First-principles data

Formula; System; Theory; Remark; Log10 of the rate constant of crossing the barrier in s⁻¹ (from the adsorbed state, 25 °C); Log10 of the rate constant of crossing the barrier in s⁻¹ (from the adsorbed state, 250 °C); Log10 of the rate constant of crossing the barrier in s⁻¹ (from the adsorbed state, 600 °C)
amorphous SiO2 with 1.4 × 10¹⁴ free OH groups/cm²; etch step (*O)3Si(OH) + H2O(g) + H2O(g) → (*O)2Si(OH)2 + *OH + H2O(g) (H2O breaking the Si-O back bond, with a second H2O as the proton's relay), at the Si atom initially coordinated to four O atoms at 1.62, 1.63, 1.65 and 1.66 Å, breaking the 1.66 Å bond, 1.45 nm² supercell; transition-state theory on rev-vdW-DF2//r2SCAN+rVV10; "r2SCAN+rVV10 missed its lab check on barriers; one patch of a glass that a learned potential made; one site of one small amorphous model; the barrier may be largely the molecule's release from another site; the surface is metastable, as it has a lower form"; 6.3; 8.7; 9.9